Simulation summary

formula & space group & system & theory & remark & result \\
\hline
hexagonal Tl$_{2}$VCS & #187 & antiferromagnetic order between adjacent (10$\bar{1}$1) planes & DFT (LDA) & doubtful & density of states within about 0.4 eV of the Fermi level 0.599 states/eV per atom; largest spin moment on one atom 0.000 μB \\
orthorhombic CdZnSiO$_{4}$ & #51 & - & MACE-MPA-0+D3(BJ) (machine-learned potential) & - & shear modulus (Hill average) 56.30 GPa; Young's modulus (Hill average) 151.2 GPa; Poisson's ratio (Hill average) 0.343; longitudinal speed of sound in a polycrystal 6.426 km/s; transverse speed of sound in a polycrystal 3.140 km/s; elastic Debye temperature 469.2 K \\
dhcp Pd & - & biaxially strained by +3% in the (0001) plane, cell otherwise fixed & DFT (PBE) & - & mean distance to the nearest neighbour 2.826 Å; shortest distance from Pd to its first shell of neighbours 2.826 Å; longest distance from Pd to its first shell of neighbours 2.862 Å \\
Zn2Sc2O5 & P63/mmc & - & DFT (PBE) & - & volume 12.6 Å³ per atom \\
monoclinic ordered Ga$_{0.4}$Al$_{0.6}$Sb & #8 & (001)-plane biaxial strain: -4.5% & PBEsol+D3 & - & calculated band gap 0.42 eV \\
MnFe2CoNi8 & C2/m & - & RPBE & - & density of states within about 0.4 eV of the Fermi level 0.821 states/eV per atom; spin polarisation near the Fermi level -43.35 %; largest spin moment on one atom 3.151 μB \\
tetragonal PdNiGe & #129 & (001)-plane biaxial strain: +3% & DFT (PBEsol) & - & strain normal to the (001) plane -2.547 % \\
Ge & P43212 & - & DFT (PBEsol) & - & calculated smallest direct gap 0.469 eV \\